At the DFT-HSE06 level, As substituting for Te in Fr2ZnTe2 (C2/c) (1 in 12) (remark: doubtful) shows a calculated largest gap near EF of 1.218 eV.

At the DFT-PBEsol level, a neutral Cu interstitial in Cd4Zn3S5Te2 (R3m) (42-atom cell, from the pure elements) shows a defect formation enthalpy ΔHf of 1.64 eV.